Q: What does HSE06 ΔSCF on r2SCAN+rVV10 geometries give for an N atom (in C4H12NOSi; bonded to 2 C and Si; accepting an H bond from O) of the adsorbed product of the step O-SiH2(NEt2)* + N2O → O-SiH(NEt2)(OH)* + N2 (earlier: SiH2(NEt2)2 binds at O-H and loses NEt2 as HNEt2) on hydroxylated α-cristobalite SiO₂(101) (single silanols, 4.9 OH/nm²) (surface coverage 0.61 nm⁻²) (remark: not checked against measurements; the product may have lower forms)?
A: The core-level N 1s binding-energy shift (relative to N bonded to 2 C and Si in gaseous SiH2(NEt2)2) is 0.50 eV.

Task: estimate the r2SCAN ΔSCF on r2SCAN+rVV10 geometries result for an N atom (bonded to C and N, and to Ru of the surface) of intact adsorbed 1,2,4-triazole on pristine Ru(0001) (surface coverage 0.99 nm⁻²) (remark: not checked against measurements).
Answer: core-level N 1s binding-energy shift (relative to N bonded to C and N in gaseous triazole, after adding the adsorbate-free surface's work function) -1.87 eV, initial-state part of the N 1s shift (relative to N bonded to C and N in gaseous triazole, after adding the adsorbate-free surface's work function) 1.70 eV and final-state (screening) part of the N 1s shift (relative to N bonded to C and N in gaseous triazole, after adding the adsorbate-free surface's work function) -3.57 eV

Q: What does HSE06 ΔSCF on r2SCAN geometries give for yttrium on the silicon site in beta-silicon nitride (charge -1, atom: N with 2 Si at 1.65 Å and 1 Y at 2.10 Å, 2.1 Å from the defect) (remark: such values missed their lab check)?
A: The N 1s binding energy shift with respect to the corresponding site in the pristine bulk is -2.11 eV and the N 1s core-level shift with respect to the site-averaged pristine bulk value is -2.01 eV.

Task: estimate the r2SCAN ΔSCF on r2SCAN+rVV10 geometries result for an N atom (bonded to 2 C and Ta; one of 5 alike) of intact adsorbed Ta(NMe2)5 on hydroxyl-covered monoclinic HfO₂(-111) with OH densities of 2.3 nm⁻² (terminal) and 2.3 nm⁻² (bridging) (surface coverage 0.76 nm⁻²) (remark: not checked against measurements; at best metastable, as a reacted form is lower).
Answer: core-level N 1s binding-energy shift (relative to N bonded to 2 C and Ta in gaseous Ta(NMe2)5, 1.45, 1.45 and 2.04 Å from its heavy neighbours) -0.66 eV, initial-state part of the N 1s shift (relative to N bonded to 2 C and Ta in gaseous Ta(NMe2)5, 1.45, 1.45 and 2.04 Å from its heavy neighbours) 0.33 eV and final-state (screening) part of the N 1s shift (relative to N bonded to 2 C and Ta in gaseous Ta(NMe2)5, 1.45, 1.45 and 2.04 Å from its heavy neighbours) -0.99 eV